DFT results

According to PET-MAD (a learned potential), W Σ7(123) GB (2× cell) + F_i (site 2) + O_i (site 3) has an E_seg per defect of -3.20 eV and a volume expansion per unit boundary area of 0.605 angstrom.
According to MP2 (PySCF, basis: jun-cc-pV(Q+d)Z), an isolated H3Si–OSi(OH)3 molecule has a BDE(Si–O) of 6.080 eV and an energy change on reaction with one fluorine atom of -0.726 eV.
According to HSE06, hydrogen diffusion via Si⁰-Si³⁺-O in Si(110)/SiO2 interface model H (entry 52, d(Si-Si) = 2.31 Å, ∠Si-O-Si = 146°) has a formation energy (reference: atom in c-Si) of -0.243 eV, a net energy change on hopping of 0.507 eV and a diffusion barrier of 1.15 eV.
At the PET-MAD (a learned potential) level, a Σ17(410) copper grain boundary with carbon atoms occupying interstices 1 and 2 shows an E_seg per defect of -0.339 eV, a GB energy of 0.544 J m-2 and a volume expansion per unit boundary area of 0.600 angstrom.
At the r²SCAN level, a Σ9(221) grain boundary in Co with B in hole 1 shows an E_seg per defect of -1.73 eV and a volume expansion per unit boundary area of 0.397 angstrom.
According to PET-MAD (a learned potential, unrelaxed), the tin impurity replacing the silicon atom at site 2 (surrounded by 4 Si) in atomic layer 4 of sample 3 of an amorphous Ti0.33(Si,Ge)0.67 contact to Si0.5Ge0.5 has a segregation energy relative to the bulk of 0.0512 eV.
At the a tunnelling model on r2SCAN (VASP, unrelaxed, k points: 6) level, Si-site Ga at the junction of amorphous Ti0.33(Si,Ge)0.67 with Si0.5Ge0.5 (sample no. 3, layer 3, site no. 1, local environment: 1 Ge, 3 Si) shows a log10 of the specific contact resistivity in Ω·cm² of -9.36.
At the PET-MAD (a learned potential, unrelaxed) level, Si-site As at the junction of amorphous Ti0.33(Si,Ge)0.67 with Si0.5Ge0.5 (sample no. 3, layer 1, site no. 1, local environment: 1 Ge, 3 Si) shows a segregation energy relative to the bulk of -0.409 eV.
At the BEEF-vdW (VASP, free layers: 2, layers: 6) level, O adsorbed on monolayer Re on Ru(0001) under -2% strain shows an energy of adsorption of oxygen at 1/4 ML surface coverage of -3.17 eV, a differential Ead of O (θ from 1/4 to 1/2 ML) of -3.01 eV, a work function shift at 1/4 ML coverage of 0.17 eV and a frequency of the oxygen vibration normal to the surface at 1/4 ML coverage of 551 cm⁻¹.
At the PET-MAD (a learned potential) level, a Σ3 (111) twin boundary in copper with sulfur replacing the host atom at the crowded site shows an E_seg per defect of 0.794 eV, a GB energy of 2.33 J m-2 and a volume expansion per unit boundary area of 2.62 angstrom.
According to the mean of r2SCAN and BEEF-vdW, O-covered Ir(111) under a strain of +1.5% has an energy of adsorption of oxygen at 1/4 ML surface coverage of -1.70 eV, a work function shift at 1/4 ML coverage of 0.15 eV, a frequency of the oxygen vibration normal to the surface at 1/4 ML coverage of 467 cm⁻¹ and an energy to exchange the top two layers with adsorbed oxygen of 0.00 eV atom⁻¹.
According to a tunnelling model on r2SCAN (VASP, relaxed), In for Si in the film (site 10, with 4 Ti and 3 Si as neighbours) at a contact of amorphous Ti0.50Si0.50 on Si, wide sample 10 has a log10 of the specific contact resistivity in Ω·cm² of -8.90.
According to PET-MAD (a learned potential), a Σ5(210) grain boundary in Rh with P at interstitial site 1 and F at interstitial site 2 has an E_seg per defect of -1.39 eV, a GB energy of -1.39 J m-2 and a volume expansion per unit boundary area of 1.55 angstrom.
According to a tunnelling model on r2SCAN (VASP, relaxed, spin orbit: False), the antimony impurity occupying germanium site 4 in plane 4, surrounded by 1 Ge and 3 Si, at an amorphous Ti0.50(Si,Ge)0.50 contact on Si0.5Ge0.5 (sample 9) has a log10 of the specific contact resistivity in Ω·cm² of -9.51.
According to r2SCAN (our DFT code, on a learned potential's structure), a Σ3(111) grain boundary in Ir with Si for its tight atom, in a 2-fold cell has a specific resistance γR of 0.9496 fΩ m².
According to r2SCAN (VASP, relaxed, force limit: 0.01), the Al impurity occupying Si site 3 in the amorphous Ti0.33Si0.67 contact film on Si (sample 1, neighbouring atoms: 5 Ti and 2 Si) has a segregation energy relative to the bulk of -1.15 eV, a ΔSBH for electrons of -0.0196 eV and an excess volume introduced by the dopant of -0.369 Å³.